DFT results

Formula, Symmetry, Case, Functional, Remark, Result
gaseous GeH(OH)2, -, name: hydridodihydroxogermanium, ωB97M-V//ωB97X-D3(BJ), -, E(cation//cation) − E(cation//neutral) -1.21 eV; E(anion//anion) − E(anion//neutral) -0.81 eV
4H-SiC, -, "diffusion of the Te_Si-V_Si complex, path: the lowest for long-range travel within one plane, charge -2", GGA-PBEsol, not checked against measurements, "lowest eigenvalue of the saddle-point elastic dipole tensor relative to the orientation-averaged ground state (positive for lattice expansion) -0.5 eV; ΔP2 (ΔP1 ≤ ΔP2 ≤ ΔP3), principal values of the saddle-point elastic dipole minus the orientation-averaged ground-state dipole, positive = expansive 6.9 eV; largest principal value of the saddle-point elastic dipole tensor relative to the orientationally averaged ground-state dipole tensor (positive for lattice expansion) 21.7 eV"
AlF3 in the amorphous phase, -, "reaction Al* + F* + HNMe2(g) → Al(NMe2)* + HF(g) at a top Al atom (originally bonded to 5 F), in-plane supercell area: 1.39 nm2", ωB97M-V//r²SCAN+rVV10, not checked against measurements; one site of one small amorphous model, ΔE_rxn for the ligand-uptake step 0.87 eV
adsorbed CH2CC(C)CHCHC on Ni/Si-terminated NiSi(111), -, -, rev-vdW-DF2, -, nearest-neighbour C_ads–Si_surf distance 1.92 Å; nearest-neighbour C_ads–Ni_surf distance 2.04 Å; maximum C-C bond length within the adsorbate 1.47 Å
AlH2Br* → AlH2* + Br* on the Al-terminated Al3Ta(110) surface, -, -, rev-vdW-DF2, -, "Al-Br bond length in the transition state (breaking bond) 4.67 Å; modulus of the imaginary harmonic frequency of the transition structure on a rigid slab 14 1/cm; net Bader charge of the adsorbate at the transition state -1.10 e; ZPE correction to Ea,fwd -0.04 eV"
gaseous GeFI, -, name: fluoroiodogermylene, ωB97M-V//ωB97X-D3(BJ), -, ionisation energy (vertical) 9.70 eV
wurtzite AlN, -, "(0001) film at -1% biaxial strain, uniform polarization reversal through the layered hexagonal structure", GGA-PBEsol, -, switched charge density along c divided by two (Ps) 138.8 μC/cm²
organosilica glass (SiCOH) with Si:CH3 = 3:2 (model composition Si27C18O45H54), -, "one CO molecule, at the bottleneck in one periodic cell, closest contact 2.44 Å between C of the gas and H of the glass, opening centred 1.86 Å from the nearest atom of the undisturbed structure", r²SCAN on r²SCAN+rVV10 geometries, not checked against measurements; the glass is a bond-switching model, "permeation activation energy EP (maximum along the most favorable pathway through the glass, measured from the free gas) 0.33 eV; migration barrier from the lowest-energy site to the highest saddle point on the most favorable path through the glass 0.38 eV"
substitutional germanium (Ge_Zn) with additional hydrogen near the a-Al2O3/a-InGaZn4O7 heterointerface, -, "in the amorphous InGaZn4O7, 2.3 Å away from interface 1", HSE06, one site in one model; a metastable level; includes a wider rearrangement of the stack; this method missed its lab check, "trap energy ET − EV for the +2/+1 transition, with respect to the a-InGaZn4O7 valence band 1.35 eV"
"O vacancy whose neighbors include 2 N in place of 2 O, near the interface of a-HfO2 on a-In2O3", -, "in the amorphous HfO2, 2.0 Å away from interface 1", HSE06, one site in one model, M_tot (spin) for charge state 0 0.00 μ_B
organosilicate glass (SiCOH) with CH3/Si = 1 (Si22C22O33H66 model), -, one Ar atom, r²SCAN on r²SCAN+rVV10 geometries, "not checked against measurements; the glass is a bond-switching model; in some cells the top is approximate, as no saddle converged, or the gas only turns or shifts at the saddle, or one of the path's saddles is unconfirmed, so the barrier may be too low", "median activation energy of permeability for 5 model cells (peak of the lowest-barrier path across the glass, gas-phase reference) 0.44 eV; 5-cell median of the bottleneck energy on the easiest diffusion path through the glass, relative to the most stable site 0.47 eV"
"missing O atom with S added, near the boundary of amorphous Al2O3 on amorphous In3GaZn2O8", -, "in the amorphous In3GaZn2O8, 0.4 Å away from interface 1", r²SCAN, one site in one model; one charge is only metastable; the glass itself may hold the carrier; includes a wider rearrangement of the stack; the same calculation in HSE06 missed its lab check, "trap energy ET − EV for the +2/+1 transition, with respect to the a-In3GaZn2O8 valence band 1.47 eV"
unsupported (111) nanosheet comprising 4 cationic layers of m-HfO2 (P21/c), -, clean surface, r²SCAN+rVV10, not checked against measurements, average metal–oxygen bond distance for surface O bonded to 2 cations 1.99 Å; average Bader charge of surface O_2c -1.26 e; average metal–oxygen bond distance for surface O bonded to 3 cations 2.14 Å; average Bader charge of surface O_3c -1.33 e; average metal–oxygen bond distance for surface O bonded to 4 cations 2.20 Å; average Bader charge of surface O_4c -1.34 e
anion-substituted wurtzite Al0.67Sc0.33N with 2.08 C and 2.08 O atoms per 100 anion sites, -, "0 GPa, Al32Sc16CN46O quasirandom supercell, single configuration", HSE06, not checked against measurements, a-axis lattice constant 3.269 Å; c lattice parameter 4.979 Å
CdTe, F-43m, "slip by 1/6[11-2] on (111), in the glide set, with 2×10²⁰ free holes per cm³", r²SCAN, -, slip vector magnitude 2.677 Å
gaseous SnH3(CF3)⁻, -, "doublet, anion of: trihydrido(trifluoromethyl)tin", ωB97X-D3(BJ), -, largest H–Sn–H bond angle 103 °